r2SCAN+U+rVV10 run on NiCl3 (P-1) finished: calculated density = 3.28 g/cm³, formation energy ΔEcp relative to the most competing phases = 146 meV atom⁻¹